Computed values

1. ZnAlAsTe (R3m): DFT-r2SCAN mass per unit volume 4.799 g/cm³, mean nearest-neighbour (NN) spacing 2.491 Å, a-axis lattice constant 4.144 Å, lattice parameter c 20.58 Å, average of the 4 shortest interatomic distances from the As site 2.479 Å
2. CdO (Fm-3m), -1.6% biaxial strain in the (001) plane: DFT-r2SCAN mass per unit volume 8.310 g/cm³, mean nearest-neighbour (NN) spacing 2.315 Å, d_min(O–first shell) 2.315 Å, longest center-to-vertex distance in the O coordination polyhedron 2.393 Å, εzz (z normal to the (001) plane) 1.712 % [measured: unstrained CdO (Fm-3m): density = 8.15 g/cm³ (293 K, crystalline)]
3. MgZr₂Ir₃ (P4/mmm): DFT-r2SCAN mass per unit volume 12.76 g/cm³, mean nearest-neighbour (NN) spacing 2.787 Å, a-axis lattice constant 3.323 Å, lattice parameter c 9.233 Å, average of the 12 shortest interatomic distances from the Zr site 2.950 Å
4. antiperovskite Cu₃ZnN: DFT-r2SCAN mass per unit volume 7.598 g/cm³, mean nearest-neighbour (NN) spacing 2.108 Å, a-axis lattice constant 3.893 Å, average of the 2 shortest interatomic distances from the Cu site 1.947 Å
5. GdAuSTe (R-3m): rVV10 mass per unit volume 7.638 g/cm³, mean nearest-neighbour (NN) spacing 2.754 Å, a-axis lattice constant 4.590 Å, lattice parameter c 36.74 Å, average of the 4 shortest interatomic distances from the Gd site 2.813 Å
6. RbInO2 (R-3m): DFT-r2SCAN mass per unit volume 6.217 g/cm³, mean nearest-neighbour (NN) spacing 2.384 Å, a-axis lattice constant 3.346 Å, lattice parameter c 19.20 Å, average of the 6 shortest interatomic distances from the Rb site 2.838 Å
7. Ba₂LuAsO₆ (Fm-3m): DFT-r2SCAN mass per unit volume 7.660 g/cm³, mean nearest-neighbour (NN) spacing 2.102 Å, a-axis lattice constant 8.133 Å, average of the 6 shortest interatomic distances from the As site 1.865 Å
8. Ti₃VC₂Si₂ (Pm): DFT-r2SCAN mass per unit volume 4.522 g/cm³, mean nearest-neighbour (NN) spacing 2.177 Å, a-axis lattice constant 5.240 Å, cell length b 3.051 Å, lattice parameter c 6.528 Å, lattice parameter β (conventional cell) 104.9 °
9. HfMnPt₂ (I4/mmm): DFT-r2SCAN mass per unit volume 15.97 g/cm³, mean nearest-neighbour (NN) spacing 2.818 Å, a-axis lattice constant 4.090 Å, lattice parameter c 7.753 Å, average of the 12 shortest interatomic distances from the Hf site 2.842 Å
10. HfVSn (I4/mmm): DFT-r2SCAN mass per unit volume 10.06 g/cm³, mean nearest-neighbour (NN) spacing 2.788 Å, a-axis lattice constant 3.923 Å, lattice parameter c 14.93 Å, average of the 12 shortest interatomic distances from the V site 2.928 Å
11. CdHg₃Se₃Te (R3m): DFT-PBEsol mass per unit volume 7.448 g/cm³, mean nearest-neighbour (NN) spacing 2.668 Å, a-axis lattice constant 8.789 Å, lattice parameter c 10.79 Å, average of the 4 shortest interatomic distances from the Hg site 2.698 Å
12. AgGeP (R3m): DFT-r2SCAN mass per unit volume 5.287 g/cm³, mean nearest-neighbour (NN) spacing 2.363 Å, a-axis lattice constant 3.576 Å, lattice parameter c 17.99 Å, average of the 2 shortest interatomic distances from the Ag site 2.446 Å
13. Sc₂WB₆ (P6/mmm): DFT-r2SCAN mass per unit volume 6.737 g/cm³, mean nearest-neighbour (NN) spacing 1.991 Å, a-axis lattice constant 5.340 Å, lattice parameter c 3.379 Å, average of the 12 shortest interatomic distances from the W site 2.439 Å
14. NbSi2 (Cmcm): DFT-r2SCAN mass per unit volume 5.495 g/cm³, mean nearest-neighbour (NN) spacing 2.516 Å, a-axis lattice constant 3.542 Å, lattice parameter c 3.568 Å, average of the 10 shortest interatomic distances from the Nb site 2.712 Å [measured: NbSi2 (hexagonal, P6222): density = 5.7 g/cm³ (298 K)]
15. CaCu₂O₃ (Cmmm): DFT-r2SCAN mass per unit volume 5.034 g/cm³, mean nearest-neighbour (NN) spacing 1.991 Å, a-axis lattice constant 3.876 Å, cell length b 11.34 Å, lattice parameter c 3.230 Å, average of the 8 shortest interatomic distances from the Ca site 2.499 Å
16. MnGa₄ (Im-3m), biaxial ε∥ = +2%, (001) plane: DFT-r2SCAN mass per unit volume 6.232 g/cm³, mean nearest-neighbour (NN) spacing 2.436 Å, d_min(Mn–first shell) 2.436 Å, longest center-to-vertex distance in the Mn coordination polyhedron 2.436 Å, εzz (z normal to the (001) plane) -1.149 %
17. MgY2Zn (Fm-3m): DFT-PBEsol mass per unit volume 4.648 g/cm³, mean nearest-neighbour (NN) spacing 3.143 Å, a-axis lattice constant 7.258 Å, average of the 8 shortest interatomic distances from the Y site 3.143 Å
18. Mo₂GeSi₃ (Cm): DFT-r2SCAN mass per unit volume 7.009 g/cm³, mean nearest-neighbour (NN) spacing 2.593 Å, a-axis lattice constant 8.542 Å, cell length b 3.231 Å, lattice parameter c 6.468 Å, lattice parameter β (conventional cell) 112.2 °
19. NbRu₂In (Fm-3m): DFT-r2SCAN mass per unit volume 10.68 g/cm³, mean nearest-neighbour (NN) spacing 2.745 Å, a-axis lattice constant 6.340 Å, average of the 8 shortest interatomic distances from the Nb site 2.745 Å
20. Li2Ga2S3Se (C2): DFT-HSE06 mass per unit volume 3.274 g/cm³, mean nearest-neighbour (NN) spacing 2.337 Å, a-axis lattice constant 11.83 Å, cell length b 5.615 Å, lattice parameter c 5.682 Å, lattice parameter β (conventional cell) 118.0 °
21. YAlSbAsO₈ (I-4m2): DFT-r2SCAN mass per unit volume 5.013 g/cm³, mean nearest-neighbour (NN) spacing 1.825 Å, a-axis lattice constant 6.662 Å, lattice parameter c 6.577 Å, average of the 4 shortest interatomic distances from the Al site 1.944 Å
22. BaSrBiI (R3m): DFT-HSE06 mass per unit volume 5.236 g/cm³, mean nearest-neighbour (NN) spacing 3.446 Å, a-axis lattice constant 5.029 Å, lattice parameter c 24.37 Å, average of the 6 shortest interatomic distances from the Bi site 3.390 Å
23. PtGe (P2₁3): DFT-r2SCAN mass per unit volume 13.49 g/cm³, mean nearest-neighbour (NN) spacing 2.555 Å, a-axis lattice constant 5.090 Å, average of the 13 shortest interatomic distances from the Pt site 2.992 Å
24. BiInS₃ (Cmc2₁): r2SCAN+D3(BJ) mass per unit volume 5.218 g/cm³, mean nearest-neighbour (NN) spacing 2.524 Å, a-axis lattice constant 4.061 Å, cell length b 20.07 Å, lattice parameter c 6.557 Å, average of the 6 shortest interatomic distances from the Bi site 2.819 Å